Ni2In3 (02-21) surface [P-3m1], no spin by r²SCAN -> γ_surf 1.21 J m⁻²
Be2SnSiSb4 (112) surface [I-4] by r²SCAN (remark: may be polar) -> γ_surf 0.73 J m⁻²